Computed values

r²SCAN+D3(BJ) run on NbSnReWS8 in Pmm2 finished: heat of formation = -0.63 eV atom⁻¹
PBEsol run on InAg in P-6m2, #187, biaxially strained by -1% in the (11-20) plane finished: D(E) averaged from about 0.2 eV below to about 0.2 eV above EF = 0.288 states/eV per atom, ⟨vF⟩ = 11.12 10⁵ m/s, average in-plane stress (tensile positive) = -1.006 GPa
PBEsol run on Al2Ti4CO in P-3m1, #164 finished: heat of formation = -1.16 eV atom⁻¹
revTPSS run on FeB-type ZrSi (remark: doubtful: it includes the strain energy of another functional's geometry) finished: heat of formation = -1.07 eV atom⁻¹ [measured: formation enthalpy -35 kcal/mol (B27 orthorhombic)]